formula  space group  functional  shear modulus [GPa]  elastic modulus [GPa]
Ba-Sr-Bi compound BaSrBi  I4/mmm, no. 139  DFT (r2SCAN)  18.1  44
β-silver telluride  -  r²SCAN+rVV10  17  47